First-principles data

NbPd (space group P4/mmm) by LDA -> reflectance at 589 nm 67.35 %, refractive index at 589 nm 2.239, extinction coefficient at 589 nm 4.115, refractive index at 193 nm 1.119, extinction coefficient at 193 nm 2.565, lowest optical phonon at the zone centre (negative if imaginary) 155.5 cm⁻¹